a single Fe adatom at an A step (with a square microfacet) of Pt(111) by transition-state theory on r2SCAN+rVV10 with PBEsol's prefactor (remark: this method missed its lab check on barriers; the slab's magnetism may be an artefact) -> ledge-diffusion hop rate per path along the step bottom at 25 °C 0.27 s⁻¹, ledge-diffusion hop rate per path along the step bottom at 100 °C 130 s⁻¹, ledge-diffusion hop rate per path along the step bottom at 250 °C 150000 s⁻¹, ledge-diffusion hop rate per path along the step bottom at 400 °C 7.7e+06 s⁻¹